formula	space group	theory	remark	result
CuRh2Ti	No. 131	DFT-r2SCAN	-	incompressibility 222 GPa
Pd3Y2Ba	No. 123	DFT-r2SCAN	-	V/N 24 A^3/atom
ZnLa2O2	No. 139	DFT-r2SCAN	-	D_calc 5.69 g cm⁻³; formation energy with respect to competing phases 92 meV atom⁻¹; cohesive energy E_c 5.49 eV/atom; density of states at the Fermi level 0.50 per eV per atom
IrZr2(3 1 2)	No. 140	DFT-r2SCAN	-	workfunction 3.8 eV
Ca27PdC27Se8	P-6m2	B3LYP	-	enthalpy of formation -0.7 eV/atom
Ti2Ni5Mg12O21	No. 5	DFT-r2SCAN	the magnetic order is undecided	largest site-resolved magnetic moment 1.64 μ_B; saturation magnetisation μ_0M_s 0.06 T; FM stabilisation energy against the most favourable competing order -2 meV per magnetic atom
MoV(1 1 0)	No. 221	DFT-PBEsol	-	workfunction 4.7 eV
PdRhLaSi2	No. 119	DFT-r2SCAN	-	incompressibility 127 GPa